According to PBEsol on rescaled r2SCAN geometries, a freestanding 0.84-nm-thick (10-10)-oriented thin film of MoP (P-6m2) (6 atomic layers thick, inequivalent surfaces, P-terminated top covered by an ordered hydrogen overlayer at 9.7 atoms nm⁻²) (remark: not checked against measurements) has an E_ads per H atom (vs. ½ H₂, negative = exothermic, ZPE excluded) of -0.38 eV.

According to ωB97M-V/C-PCM//B3LYP-D4 with no outer waters, the aqueous equilibrium [Co(C2H4NO2)(H2O)4]⁺ + C2H4NO2⁻ ⇌ [Co(C2H4NO2)2(H2O)2] + 2 H2O (ligand, in any protonation state: glycinate) (remark: the same calculation in ωB97M-V/SMD missed its lab check) has a log10 of the stability constant at 25 °C of 13.1.

According to HSE06-D3(BJ)//r2SCAN+rVV10, the etch step (*Si)2(*SiCl)SiCl + HCl(g) → (*Si)2SiCl2 + *SiHCl (HCl breaking the Si-Si dimer bond; doped with P; P in place of a subsurface Si, two bonds from the site) on Cl-terminated Si(100)-(2×1) (one Cl per dimer atom) (cell area 1.18 nm²) (remark: a state is metallic, and so sensitive to the k-mesh; for very heavy doping, and the dopant's effect is uncertain by about 0.1 eV; its electronic state is in doubt; its k-points omit Γ, so the gap may be too wide) has a computed band gap of the thin slab with adsorbed products, including surface states of 0.00 eV.

At the r2SCAN on r2SCAN+rVV10 geometries level, the reaction Si-O + HF → Si-F + H-O of one molecule with one Si-O bond in a-Al₂SiO₅ (at one 1.61 Å bond selected for low product energy, attacked Si coordinated by 4 O, leaving O by 1 Si and 1 Al, Si–O–Al angle 155°) (remark: the same calculation in r2SCAN+rVV10 missed its lab check on reaction energies; a learned potential made the glass; other bonds change too; the search is unsure in glasses with a metal; the molecule splits at another bond first) shows an overall reaction energy from the free gas molecule and guest-free glass to the product (negative if downhill) of -1.03 eV.